Computed values

At the hybrid DFT (HSE06) level, N on O's site next to Sc on Hf's site in monoclinic HfO2 in P21/c (charge -1, spin 1/2, on the O site with 4 Hf at a mean 2.20 Å, about C1 symmetry, nucleus: Hf with 6 O at 2.03 to 2.29 Å and 1 N at 2.13 Å, 2.13 Å from the atom with the most spin) (remark: this charge is never the stable one; the isotropic part lacks core polarization) shows an isotropic ¹⁷⁷Hf hyperfine coupling a of -16.3 MHz and an axial ¹⁷⁷Hf hyperfine coupling b (A∥ = a + 2b) of 0.95 MHz.